{"compound": "an O vacancy with added H and NH2 near the interface of SiO2 on Si(001) (model 2)", "system": "0.8 Å into the Si from interface 1", "method": "HISS", "remark": "one site in one model; a metastable level in HSE06; a lower structure may be missing; the same calculation in HSE06 missed its lab check", "thermodynamic transition level ε(+2/+1) relative to the Si valence band maximum [eV]": 0.38, "thermodynamic transition level ε(+1/0) relative to the Si valence band maximum [eV]": 0.38}
{"compound": "Ge on Si's site near the interface of HfO2/SiO2 on Si(001)", "system": "0.7 Å into the amorphous SiO2 from interface 2, the first interface of SiO2 with HfO2, at a site bonded to 4 O", "method": "HISS", "remark": "one site in one model; includes a wider rearrangement of the stack; not converged with the cell's size; the same calculation in HSE06 missed its lab check", "thermodynamic transition level ε(0/-2) relative to the Si valence band maximum [eV]": 0.40}